{"formula": "LaY3Ni8", "sg": "Cm, #8", "xc": "r2SCAN meta-GGA", "DOS within ~0.4 eV of EF [states/eV per atom]": 0.633}
{"formula": "WMo2VTe8", "sg": "P-6m2, #187", "case": "neutral vanadium-on-Te antisite defect (site 1 of 4), 36-atom simulation cell, with respect to the elemental phases", "xc": "r2SCAN+rVV10", "formation energy [eV]": 2.75}
{"formula": "Ga2AlAsSe3(010) slab", "sg": "Cm, #8", "case": "9.7 Å slab", "xc": "r2SCAN meta-GGA", "remark": "doubtful: the cell's symmetry or starting geometry may have kept it from a lower structure", "theoretical bandgap energy [eV]": 1.41}
{"formula": "AuCu2Zn(100) slab", "sg": "I-4m2, #119", "case": "5.6 Å slab", "xc": "r2SCAN meta-GGA", "work function Φ [eV]": 4.54}
{"formula": "Sr2CdO3", "sg": "P-3m1", "case": "(10-10) surface, 6.1 Å film", "xc": "r2SCAN+rVV10", "remark": "doubtful: the cells may differ in a second way, such as a distortion that only some of them made, so their differences needn't come from the stated change", "valence band maximum below the vacuum level [eV]": 4.53}
{"formula": "Sc5AsSe5", "sg": "C2/m, #12", "xc": "MACE-MPA-0 (machine-learned potential)", "remark": "without LO-TO splitting", "highest-frequency Γ mode without LO–TO splitting [cm-1]": 231}
{"formula": "BaSrSeTe(11-20) slab", "sg": "R3m, #160", "case": "9.3 Å slab", "xc": "PET-OMAD-S (machine-learned potential)", "E_surf [J m⁻²]": 0.57}
{"formula": "Sr3Ir4Sn4", "sg": "I-42m, #121", "case": "neutral vacancy on the Sr sublattice, 33-atom simulation cell, with respect to the elemental phases", "xc": "r2SCAN meta-GGA", "formation energy [eV]": 2.47}